Computed values

r2SCAN gives Pd<sub>3</sub>NiZrHf<sub>2</sub>As<sub>4</sub> (#6) an energy of formation of -0.8 eV/atom.
r2SCAN predicts that perovskite neodymium gallium oxide has an electrons per atom (filled shells, Nd 5d) of 1.2, a band centre from the valence band top (filled shells, Nd 5d) of -2.22 eV, an electrons per atom (filled shells, Ga 4s) of 0.5, a band centre from the valence band top (filled shells, Ga 4s) of -5.75 eV, an electrons per atom (filled shells, Ga 4p) of 0.7 and a band centre from the valence band top (filled shells, Ga 4p) of -3.34 eV.
r²SCAN+SOC gives V<sub>2</sub>Sc (#139) an orbital moments (spins along c, V) of -0.022 μB and an orbital moments (spins along a, V) of -0.019 μB.
r²SCAN+rVV10 predicts that Y6AlTe2 (P-62m) has a resistivity times mean free path along worst axis of 61.5 ×10⁻¹⁶ Ω m² and a spin polarisation of current of 61 %.
r2SCAN gives Fe<sub>5</sub>Mn<sub>2</sub>Cr (#139) an interband ε2 (3 eV) of 19 and an interband ε2 (5 eV) of 7.5.
r2SCAN gives PbRuPu<sub>2</sub> (#123) a unscreened plasma energy of free electrons of 2.28 eV, a lowest plasmon of 12.31 eV, a plasmonic quality −ε1/ε2 at 633 nm of 0.12, a sunlight absorbed by an opaque piece of 39 %, a daylight through a 10 nm film of 22 % and a mean interband ε2 from 800 to 2500 nm of 56.
r2SCAN gives ScPdGe (P-62m) an energy of formation of -1.0 eV/atom.
r²SCAN+rVV10 gives UAuCsS<sub>3</sub> (#63) an other spins edge below the valence band top of 0.90 eV and an other spins edge above the conduction band bottom of 0.89 eV.
r2SCAN predicts that CaBiO3 (C2/m) has an electron mass (at 3° from the normal to the ab plane) of 0.27 m_e, an electron mass (along b) of 0.56 m_e and an electron mass (at 3° from a) of 0.84 m_e.
r2SCAN predicts that Al<sub>9</sub>Pt<sub>2</sub>Mg (#141) has an electrons per atom (filled shells, Pt 5d) of 9.0, a band centre from the Fermi level (filled shells, Pt 5d) of -5.01 eV, an electrons per atom (filled shells, Al 3p) of 2.3 and a band centre from the Fermi level (filled shells, Al 3p) of -4.48 eV.
r2SCAN gives TiMnFe2 (P4/mmm) a volume of 13 Å³/atom.
r²SCAN+U shifted to the HSE06 gap predicts that VAlAc<sub>2</sub>O<sub>6</sub> (#12) has a refractive index at long wavelengths of 2.05, an electronic permittivity of 4.22, a refractive index at 589 nm of 2.09, a birefringence at long wavelengths of 0.055, a birefringence at 589 nm of 0.062 and an onset of direct absorption at 1 per μm of 4.67 eV.